First-principles data

When BaMgY$_{2}$O$_{5}$(100) (No. 71) (3.8 Å thick film) is calculated with PBEsol, the electron affinity is 1.67 eV.